First-principles data

Calculations on a surface N atom (bonded to 4 Si; 1.9 Å below the surface's top heavy atom; one of 3 alike) of bare β-Si3N4(10-10) with r²SCAN on r²SCAN+rVV10 geometries yield a ground-state QTAIM charge of N of -2.29 e and a Bader atomic charge q(N) in the core-hole final state, hole charge counted of -1.75 e.
With r²SCAN+rVV10, we obtain for ZnEt2 adsorbed on fluorinated β-Ga2O3(010), with 2.9 terminal F and 8.7 bridging F per nm² (coverage 0.73 per nm², intact) (remark: the surface is metastable, as it has a lower form; at best metastable, as a reacted form is lower in r2SCAN+rVV10; a bond of the surface opens) a sum of the net atomic Bader charges over the adsorbate of 0.49 e and a ΔE_vac on adsorption of -1.06 eV.